First-principles data

Crystal  Space group  Method  Hole mass (along c) [m_e]  Hole mass (along a) [m_e]  Hole mass (along b) [m_e]
orthorhombic Ba4Te3Se  Cmmm, orthorhombic  r2SCAN+rVV10  0.69  0.76  0.80